Computed values

| Formula | Symmetry | System | Method | Remark | Result |
|---|---|---|---|---|---|
| LiNbO3-type ZnSnO3 | R3c, #161 | Ag on the Zn site (Ag(Zn)), 1 of 8 replaced | HSE06 hybrid DFT | - | calculated gap between the highest occupied and lowest unoccupied levels 1.319 eV; total spin magnetic moment of the cell 1 Bohr magnetons; largest atomic spin magnetic moment 0.504 Bohr magnetons |
| In3Ga21Te11BrS12 | P31m, #157 | - | HSE06+D3(BJ) | - | calculated gap between the highest occupied and lowest unoccupied levels 0.000 eV |
| scandium indium aluminum nitride ScIn2AlN4 | P3m1, #156 | neutral Al vacancy defect (Vac(Al)), calculated in a cell of 32 atoms | r²SCANh | - | calculated gap between the highest occupied and lowest unoccupied levels 0.799 eV; total spin magnetic moment of the cell 2.99 Bohr magnetons; largest atomic spin magnetic moment 0.554 Bohr magnetons |
| tetragonal Cu2CdGeSe4 | - | - | HSE06 hybrid DFT | - | calculated gap between the highest occupied and lowest unoccupied levels 0.849 eV |
| Mg2BiPO6 | Cmcm, #63 | Ge on the P site (Ge(P)), 1 of 4 replaced | DD-r²SCANH | - | calculated gap between the highest occupied and lowest unoccupied levels 3.763 eV; total spin magnetic moment of the cell 1 Bohr magnetons; largest atomic spin magnetic moment 0.798 Bohr magnetons |
| Pt3SnSeS7 | Cm | Au substituting for Pt (site 3 of 3), 16.7% Au | HSE06+D3(BJ) | doubtful: the run may have ended in a false, metastable or unconverged electronic or spin state | calculated gap between the highest occupied and lowest unoccupied levels 0.000 eV; total spin magnetic moment of the cell 0.000 Bohr magnetons; largest atomic spin magnetic moment 0.000 Bohr magnetons |
| intermetallic Zr3Au2Al | Fd-3m, #227 | Ti on the Zr site (Ti(Zr)), 1 of 12 replaced | HSE06 hybrid DFT | - | calculated gap between the highest occupied and lowest unoccupied levels 0.000 eV |
| Cd7ZnSe5Te3 | P3m1, #156 | Bi on the Se site (Bi(Se)) (site 3 of 5), 1 of 15 replaced | DFT (PBEsol) | - | calculated gap between the highest occupied and lowest unoccupied levels 0.000 eV |
| calcium scandium molybdenum oxide CaSc2MoO6 | R3, #146 | H on the O site (H(O)) (4-fold site), 1 of 24 replaced | HSE06 hybrid DFT | - | calculated gap between the highest occupied and lowest unoccupied levels 1.714 eV; total spin magnetic moment of the cell 9 Bohr magnetons; largest atomic spin magnetic moment 1.864 Bohr magnetons |
| W2Mo3S6Se4 | Cm | neutral Mo vacancy (site 1 of 3), 30-atom cell | HISS | - | calculated gap between the highest occupied and lowest unoccupied levels 0.461 eV |
| lithium silver chloride LiAg3Cl4 | I-42m, #121 | S on the Cl site (S(Cl)), x_S = 6.25% | DFT (PBEsol) | - | calculated gap between the highest occupied and lowest unoccupied levels 0.000 eV |
| MgZn5S3Te3 | P3m1, #156 | neutral Zn on the Te site (Zn(Te)) (site 3 of 3), calculated in a cell of 36 atoms | r2SCAN meta-GGA | - | calculated gap between the highest occupied and lowest unoccupied levels 0.000 eV |
| zinc-blende InSb | - | - | vdW-DF3-opt2 | - | calculated gap between the highest occupied and lowest unoccupied levels 0.000 eV |
| PtSbAs | P2_13, #198 | neutral As on the Pt site (As(Pt)), calculated in a cell of 48 atoms | r2SCAN meta-GGA | - | calculated gap between the highest occupied and lowest unoccupied levels 0.000 eV |
| Ga5AlP5Sb | Pmm2, #25 | neutral Ga vacancy defect (Vac(Ga)) (site 2 of 5), calculated in a cell of 24 atoms | HSE06 hybrid DFT | - | calculated gap between the highest occupied and lowest unoccupied levels 0.000 eV |
| In6GaSb7 | P1 | - | AM05 | - | calculated gap between the highest occupied and lowest unoccupied levels 0.015 eV |
| monoclinic WO3 | P2_1/c, #14 | Y on the W site (Y(W)) (site 2 of 2), 1 of 8 replaced | DSH | - | calculated gap between the highest occupied and lowest unoccupied levels 2.919 eV; total spin magnetic moment of the cell 3 Bohr magnetons; largest atomic spin magnetic moment 0.810 Bohr magnetons |
| orthorhombic LaGaO3 | - | Co on the Ga site (Co(Ga)), 1 of 8 replaced | r2SCAN meta-GGA | doubtful: two programs disagree under PBEsol | calculated gap between the highest occupied and lowest unoccupied levels 0.934 eV |
| tialite (Al2TiO5) | - | Li on the Al site (Li(Al)), 1 of 12 replaced | DD-r²SCANH | - | calculated gap between the highest occupied and lowest unoccupied levels 0.747 eV; total spin magnetic moment of the cell 2 Bohr magnetons; largest atomic spin magnetic moment 0.718 Bohr magnetons |
| copper zinc tin selenide Cu2ZnSnSe4 | I-42m, #121 | Mn on the Cu site (Mn(Cu)), 1 of 8 replaced | r²SCAN+rVV10 | doubtful: the moment doesn't fit the electron count, so bands are partly filled on this k-mesh | calculated gap between the highest occupied and lowest unoccupied levels 0.000 eV |
| In5GaPSb5 | Cm, #8 | neutral In vacancy defect (Vac(In)) (site 1 of 5), calculated in a cell of 36 atoms | optB88-vdW | - | calculated gap between the highest occupied and lowest unoccupied levels 0.000 eV |
| In4Al2NP5 | Pm | - | r²SCAN+D3(BJ)-ATM | - | calculated gap between the highest occupied and lowest unoccupied levels 0.085 eV |
| In4AsSb3 | I-42m | neutral In-on-As antisite, 32-atom cell | HSE06 hybrid DFT | - | calculated gap between the highest occupied and lowest unoccupied levels 0.000 eV |
| scandium gallium aluminum nitride ScGa3Al3N7 | Cm, #8 | C on the N site (C(N)) (site 3 of 7), 1 of 21 replaced | DD-r²SCANH | - | calculated gap between the highest occupied and lowest unoccupied levels 2.260 eV; total spin magnetic moment of the cell 1 Bohr magnetons; largest atomic spin magnetic moment 0.482 Bohr magnetons |
| yttrium scandium nitride YSc5N6 | P4/mmm, #123 | - | AM05 | - | calculated gap between the highest occupied and lowest unoccupied levels 0.032 eV |
| scheelite-type CaMoO4 | I4_1/a, #88 | Pd on the Mo site (Pd(Mo)), 1 of 4 replaced | HSE06 hybrid DFT | - | calculated gap between the highest occupied and lowest unoccupied levels 2.247 eV |
| indium gallium selenide In2GaSe3 | C2/m, #12 | neutral In vacancy defect (Vac(In)) (next to 1 In and 3 Se), calculated in a cell of 36 atoms | HSE03 | - | calculated gap between the highest occupied and lowest unoccupied levels 0.686 eV; total spin magnetic moment of the cell 1 Bohr magnetons; largest atomic spin magnetic moment 0.437 Bohr magnetons |
| stannite Cu2ZnSiTe4 | I-42m, #121 | - | DFT-LDA | - | calculated gap between the highest occupied and lowest unoccupied levels 0.152 eV |
| scandium indium gallium nitride ScInGaN3 | Cc, #9 | neutral In vacancy defect (Vac(In)), calculated in a cell of 36 atoms | HSE06 hybrid DFT | - | calculated gap between the highest occupied and lowest unoccupied levels 1.439 eV; total spin magnetic moment of the cell 3 Bohr magnetons; largest atomic spin magnetic moment 0.681 Bohr magnetons |
| Ga8P5Sb3 | R3, #146 | neutral P on the Ga site (P(Ga)) (next to 2 P and 2 Sb), calculated in a cell of 32 atoms | HSE06 hybrid DFT | - | calculated gap between the highest occupied and lowest unoccupied levels 0.103 eV |
| CdHg4Zn3Te8 | Cm | Ga substituting for Hg (site 1 of 4), 1 in 12 | DFT-LDA | - | calculated gap between the highest occupied and lowest unoccupied levels 0.000 eV |
| CdHg3Se3Te | R3m, #160 | - | rev-vdW-DF2 | - | calculated gap between the highest occupied and lowest unoccupied levels 0.000 eV |